Compound & Symmetry & Method & Remark & net spin moment [μB per atom] & experimental value \\
\hline
Ba$_{3}$Mn$_{2}$RuO$_{9}$ & C2/m & r2SCAN+U & - & 0.00 & - \\
KNa$_{4}$Cl$_{5}$ & C2/m & r2SCAN+rVV10 & - & 0.00 & - \\
TaW3 & Fm-3m & r²SCAN & - & 0.00 & - \\
Tl2SnS3 & Cmcm & r²SCAN & - & 0.00 & - \\
CaMgAl & Imma & r2SCAN+rVV10 & - & 0.00 & - \\
Fe$_{3}$CoGa & Cm & r2SCAN+rVV10 & - & 1.90 & - \\
ZnGa$_{2}$GeN$_{4}$ & I-42m & r2SCAN+rVV10 & - & 0.00 & - \\
Cs$_{2}$Th$_{2}$Te$_{5}$ & Cmce & r2SCAN+rVV10 & - & 0.00 & - \\
Ti2FeRh5B2 & P4/mbm & r²SCAN & the magnetic order is undecided & 0.37 & saturation moment per atom = 0.23 μB (5 K, at 7 T) \\
Li$_{2}$Mo(PO$_{4}$)$_{2}$ & P-3 & r2SCAN+U & the magnetic order is undecided & 0.15 & - \\
CaScMn$_{4}$Si$_{4}$ & P4/mmm & r²SCAN & - & 0.00 & - \\
olivine-type Mg$_{2}$SnSe$_{4}$ & - & r2SCAN+rVV10 & - & 0.00 & - \\
Eu$_{2}$Ni$_{2}$Ir & Immm & r²SCAN & - & 2.70 & - \\
Mg$_{3}$NbRh$_{4}$ & Pmmm & r²SCAN & - & 0.00 & - \\
La$_{2}$MgMnO$_{6}$ & R-3 & HSE & - & 0.00 & - \\
Hg3Te2Br2 & I213 & r2SCAN+rVV10 & - & 0.00 & - \\
CaIn$_{2}$Cl$_{4}$ & Pbam & r²SCAN & - & 0.00 & - \\
Mn$_{8}$Ge & I4/mmm & r²SCAN & the magnetic order is undecided & 0.00 & - \\
CrMnB$_{2}$ & Amm2 & r²SCAN & - & 0.00 & - \\
Ho$_{2}$Cu$_{2}$Sn & Cmmm & r²SCAN & 4f moments left out & 0.00 & - \\
Fe$_{2}$Pt & I4$_{1}$/amd & r²SCAN & - & 2.12 & - \\
CsPOS$_{2}$ & Pnna & r2SCAN+rVV10 & - & 0.00 & - \\
Fe$_{5}$CoGa$_{2}$ & Pbam & r²SCAN & - & 1.78 & - \\
Y$_{5}$Ge$_{6}$ & Cmcm & r2SCAN+rVV10 & - & 0.00 & - \\